Calculated properties

In4SiO8 (C2/m) was studied in r²SCAN, where its formation energy equals -1.89 eV/atom.
Within r²SCAN, Fe7Re2 (#164) is found to have a formation energy of 0.02 eV/atom.
CeMgRh (P-62m) was studied in r²SCAN, where its formation energy equals -0.57 eV/atom.
Within r²SCAN+U, Ge2LiO6V (#15) is found to have a formation energy of -2.15 eV/atom.
Within rev-vdW-DF2, skippenite (Bi2Se2Te) (#166) is found to have a formation energy of -0.30 eV/atom. In the lab, Bi2Se2Te (R-3m) shows a formation enthalpy of -128 kJ/mol.
Within HSEsol, Cs7BaHg4Ge4Te16 (C2) is found to have a formation energy of -0.66 eV/atom.
Within r²SCAN, Zr3Mn4Si4 (Immm) (no spin) is found to have a formation energy of -0.48 eV/atom.
GeHfOs (#189) was studied in r²SCAN, where its formation energy equals -0.64 eV/atom.
LaCuSn2 (P4/nmm) was studied in r²SCAN, where its formation energy equals -0.50 eV/atom.
Within r²SCAN+rVV10, Ba7HfN6 (#60) is found to have a formation energy of -0.94 eV/atom.
Within r²SCAN, CORb (#139) is found to have a formation energy of -0.92 eV/atom.
Within optB86b-vdW, CuTa2S4 (P3m1) is found to have a formation energy of -0.99 eV/atom.
Within r²SCAN, As4CdGe2Zn (#82) is found to have a formation energy of -0.18 eV/atom.
Within r²SCANh, O7Sc2Ti2 (#12) is found to have a formation energy of -3.60 eV/atom.
Within LDA, O4Sc2Zn (#227) is found to have a formation energy of -3.24 eV/atom.
Within r²SCAN+rVV10, GaGe2Sb (I-42d) is found to have a formation energy of 0.01 eV/atom.
Li2PtSb (#216) was studied in r²SCAN+rVV10, where its formation energy equals -0.71 eV/atom.
Within r²SCAN, Ba3Ca4Mg3O24Si6Sr2 (#143) is found to have a formation energy of -3.26 eV/atom.
GaGeInY2 (#26) was studied in r²SCAN, where its formation energy equals -0.81 eV/atom.
MnFe5Al6 (Cmmm) (no spin) was studied in r²SCAN, where its formation energy equals -0.03 eV/atom.
Within r²SCANh, Al18In17P36V (#6) is found to have a formation energy of -0.57 eV/atom.
BaMg2Pt (#63) was studied in r²SCAN, where its formation energy equals -0.62 eV/atom.
β-AuTi3 (#223) (treated as non-magnetic) was studied in r²SCAN, where its formation energy equals -0.39 eV/atom.
Within r²SCAN0, pseudowollastonite-type GeO3Sr (#15) is found to have a formation energy of -2.54 eV/atom.
Within r²SCAN, La5Mn5O16 (#1) is found to have a formation energy of -2.96 eV/atom.
AgAs2Ce (#129) was studied in r²SCAN, where its formation energy equals -0.89 eV/atom.
β-BrHfN was studied in r²SCAN+rVV10, where its formation energy equals -1.96 eV/atom.
Within r²SCAN+rVV10, Ba2GeS2Te2 (#11) is found to have a formation energy of -1.53 eV/atom.
Within r²SCAN+rVV10, InSTe (#14) is found to have a formation energy of -0.49 eV/atom.
Within r²SCAN, AgInMg2S4 (#8) is found to have a formation energy of -1.09 eV/atom.
1T-PtSe2 (#164) was studied in r²SCAN+rVV10, where its formation energy equals -0.44 eV/atom.
Ge6Rh4Sr (#121) was studied in r²SCAN, where its formation energy equals -0.55 eV/atom.